Compound, Symmetry, Case, Functional, Energy relative to the P21/m order with 50% unlike pairs [meV/atom]
HfTiSe4, P21/m, P21/m order with 25% unlike pairs, SevenNet-0 (machine-learned potential), -4.400